Computed values

At the r²SCAN+D3 level, beta-strontium hafnium sulfide shows a total magnetic moment per atom of 0.0 μ_B/atom.

At the r²SCAN level, MgZr3Os2 [P4/mmm] shows a total magnetic moment per atom of 0.0 μ_B/atom.

According to r²SCAN+rVV10, monoclinic cesium tetrathiotungstate (Cs₂WS₄) [Pm, #6] has a total magnetic moment per atom of 0.0 μ_B/atom.

According to HSE, orthorhombic LiAgO₂ [Pmna, #53] has a total magnetic moment per atom of 0.0 μ_B/atom.